Computed values

compound	symmetry	system	method	result
Bi4Sb2S3	P-3m1, #164	(0001) plane strained biaxially by +2.25%, remaining dimensions unchanged	rVV10	strain energy 10.54 meV atom⁻¹; ⟨σ_∥⟩ (tension positive) 2.387 GPa
InAl3P2Sb2	Cm	+2.25% shear strain between [010] and [001]	GGA-PBEsol	strain energy 1.277 meV atom⁻¹; shear stress σ_s 0.709 GPa
Ba3Lu4O9	R32	+5.4% shear strain between [11-20] and [1-100]	r²SCAN	strain energy 9.136 meV atom⁻¹; shear stress σ_s 3.351 GPa
CdI2-type SnSe2	-	+2% uniaxial deformation along [0001], cell otherwise fixed	rev-vdW-DF2	strain energy 0.773 meV atom⁻¹; uniaxial stress σ (positive in tension) 0.498 GPa